formula, system, method, remark, NQCC C_Q for ¹⁷O [MHz]
a-InGaZnO4, "O atom (bonded to 3 In and 1 Zn; 3.39 Å from the defect) at interstitial H (charge -1; as a hydroxyl; nearest metals In at 2.5 Å, In at 2.5 Å, In at 2.6 Å, Zn at 2.9 Å and Ga at 3.1 Å)", LAK on r²SCAN geometries, "such values missed their lab check; a learned potential made the glass; metals trap two of the electrons, and in HSE06 such forms are almost never as stable as charge +1; includes a lasting rearrangement of the glass", 4.15